Simulation summary

formula, symmetry, case, theory, remark, surface energy γ [J/m²]
B1 Ta4 Zn1 (2 1 0) surface, P4/mcc, -, GGA-PBEsol, -, 3.0
Ag1 Cd2 Ga1 S4 (0 0 1) surface, I4̄2m, -, r²SCAN, -, 0.6
AgZnGaTe3, C222, (100) surface, r2SCAN+rVV10, -, 0.5
Au3 Yb1 (0 1 1) surface, Pmmn, -, r2SCAN+rVV10, -, 1.2
Ge2 Ni3 Rh1 (0 1 1) surface, Pmc2₁, no spin, r²SCAN, -, 1.8
N4 Sr3 W1 (0 1 0) surface, Pmn2₁, -, r²SCAN, -, 0.8
Mn3 Ni2 O8 (1 0 0) surface, C2/m, -, r2SCAN+U, -, 0.7
Ba3 In1 N1 (2 0 1) surface, P4/mbm, -, r²SCAN, -, 0.3
Cu23 Sn6 (1 0 0) surface, Fm3̄m, -, r²SCAN, -, 1.2
PtIn2, Fm-3m, (111) surface, r2SCAN+rVV10, -, 1.1
Nb3 S3 Ta6 Te2 (0 0 1) surface, P2₁/m, -, r²SCAN, -, 0.5
pyrochlore Lu₂V₂O₇ (1 1 1) surface, -, -, r2SCAN+U+rVV10, may be polar, 1.3
B2 Ru1 Y1 (2 0 1) surface, Pnma, -, r²SCAN, -, 2.1
Fe1 Mn5 (0 0 1) surface, Cmmm, -, r²SCAN, -, 2.1
Ni1 Ta1 (0 1 0) surface, Cmcm, no spin, r²SCAN, -, 2.4
Sr2MoO4, Cmce, (001) surface, r2SCAN+U, -, 0.8
ordered Sr₀.₅Ca₀.₅Al₂ (1 1 1) surface, F4̄3m, -, r²SCAN, -, 0.9
brezinaite (Cr₃S₄), C2/m, (2 0 1̄) surface, r²SCAN, -, 0.5
elpasolite Cs₂NaMoCl₆ (2 1 0) surface, -, -, r2SCAN+U+rVV10, -, 0.4
Ba1 Cd1 Ge1 Te4 (3 2 0) surface, Ama2, -, r2SCAN+rVV10, may be polar, 0.5
Cs1 F6 Sb1 (011̄2) surface, R3̄, -, r²SCAN, -, 0.1
Zr5Sn3O, P63/mcm, (10-12) surface, r²SCAN, -, 1.4
Hf1 Re1 W1 (1 1 0) surface, I4mm, -, r²SCAN, -, 2.9
K3 Nd1 O8 P2 (1 1 1) surface, P2₁/m, -, r²SCAN, -, 0.6